Ta3V2Pd (Cmmm) by MACE-MPA-0 (machine-learned potential) → K_0 188 GPa
Ra2Sn (Fm-3m) by PBEsol → K_0 18 GPa
Rb2TeBr4I2 (I4/m) by PBEsol → K_0 11 GPa
In5AlAs4P2 (P1) by PET-OMAD-S (machine-learned potential) → K_0 59 GPa
Au (Fm-3m) by r2SCAN → K_0 154 GPa [expt.: bulk modulus 173.2 GPa (fcc, 293 K)]
SrAu3 (R-3m) by PBEsol → K_0 61 GPa
IrSbP (P21/c) by PET-OMat-S (machine-learned potential) → K_0 148 GPa
NbRuCo (P6_3/mmc) by MACE-MPA-0 (machine-learned potential) → K_0 264 GPa
Sc2Pt7RhIn6 (Pm) by PET-OMat-S (machine-learned potential) → K_0 135 GPa
Pt4Pd5Zn4 (I4/m) by PBEsol → K_0 201 GPa
TaNbRu (Fmm2) by MACE-MPA-0 (machine-learned potential) → K_0 248 GPa
CdGaNO (Pca2_1) by PBEsol → K_0 144 GPa